Simulation summary

r2SCAN meta-GGA gives interfacial Ge in the coincidence cell of Cu(111) on Ta-terminated trigonal Ta2N(0001) (most compressed Cu site substituted (one solute per 0.72 nm²), 13:9 commensurate cells, misorientation 13.9°, Ta2N strains -1.2% and -1.2%) (remark: not checked against measurements; an idealized interface, with no sites tried inside the Ta2N) a segregation energy from substitutional solution in bulk copper (negative when the solute is bound) of -0.22 eV. r2SCAN meta-GGA predicts that Ga at the Σ9 (221)[1-10] symmetric tilt grain boundary in fcc Cu (substituting for Cu 1.6 Å from the boundary plane, one solute atom per 0.77 nm²) (remark: this method missed its lab check) has a segregation energy from substitutional solution in bulk copper (negative when the solute is bound) of -0.08 eV. r2SCAN meta-GGA gives Ga at the Cu(111)/TiN(111) coincidence interface with N-terminated TiN (solute replacing the most open Cu atom, one per 0.66 nm², 4:3 surface-cell coincidence, 30° rotation, strain on TiN -2.4% and -2.4%) (remark: not checked against measurements; an idealized interface, with no sites tried inside the TiN) a segregation energy from substitutional solution in bulk copper (negative when the solute is bound) of 0.04 eV.